Calculated properties

## reaction Ir(EtCp)* + H* → Ir* + EtCpH* on Ir(100), EtCpH: 1-ethylcyclopentadiene
optB88-vdW//rev-vdW-DF2 results
remark: the same calculation in rev-vdW-DF2 missed its lab check; only an estimate, as no saddle converged
barrier height from the separately adsorbed reactants: 2.85 eV

## α-quartz silicon(IV) oxide, vacancy–H defect pair (V_Si–H_i), N↑ − N↓ equivalent to 2 μB at q = +1 and 1 μB at q = 0
HISS results
remark: such values missed their lab check
vertical emission energy for radiative electron capture at charge state +1: 1.63 eV
vertical photoionisation energy for electron release from charge state 0: 8.84 eV
vertical emission energy for recombination of a valence band hole with the defect in charge state 0: 0.13 eV
vertical photoionisation energy for hole release from charge state +1: 7.35 eV

## gas-phase dissociative ionization e⁻ + Mg(NH2)(NEt2) → Mg(NEt2) + NH2⁺ + 2 e⁻
CCSD(T)//ωB97X-D3(BJ) results
remark: not checked against measurements
Eth (thermochemical, 0 K): 14.80 eV

## H atom transfer from adsorbed AlHCl2 to the Al-terminated Ni2Al3(10-11) surface, leaving AlCl2*
optB88-vdW//rev-vdW-DF2 results
remark: this method puts whole depositions too far uphill
reaction energy with each species adsorbed separately: 0.23 eV

## F-doped GaN (P63mc, 1.39% of N sites substituted, 6.1×10²⁰ cm⁻³), supercell with periodic neutral dopants, lattice constants from r2SCAN for the undoped host, m site, no spin-orbit
TASK on r2SCAN geometries results
remark: not checked against measurements; another form is close in energy, and other methods may prefer it; one dopant per cell can't show mixed charge states
number of free carriers per dopant atom in the host bands: 0.00

## TaBr5/Si-terminated TaSi2(10-12) with an H precoverage of 13.8 nm⁻², 1.53 nm² of surface per periodic cell
rev-vdW-DF2 results
remark: this method missed its lab check on clean surfaces; it may split as it lands; an adsorbed state may be short-lived; the clean surface was searched harder than the layer; it binds differently on the clean surface
adsorption energy difference from the bare surface (positive if weaker): 1.08 eV

## Bi3SbTe6 (R-3m), H substituting for Te (H_Te), ordered alloy, 6c Wyckoff site, 3-fold Bi coordination, average bond length 3.07 Å, defect-favouring growth limit, μ_H = -0.71 eV and μ_Te = -0.22 eV referenced to the pure elements
r2SCAN+rVV10 with HSE06 band edges results
remark: not checked against measurements
formation energy (EF = Eg/2): 2.39 eV

## interstitial O near the interface of SiO2 on Si0.75Ge0.25(110) strained to Si, 9.2 Å into the Si0.75Ge0.25 from interface 2, bonded to 2 Si at charge 0
HISS results
remark: one site in one model; shallow levels aren't counted
q (E_VBM ≤ EF ≤ E_CBM, Si0.75Ge0.25): 0.00 e